First-principles data

HISS run on PtNi2Ga in P4/mmm (remark: doubtful: it relaxed to a cell whose proportions differ from the given one's by over 8%) finished: theoretical bandgap energy = 0.00 eV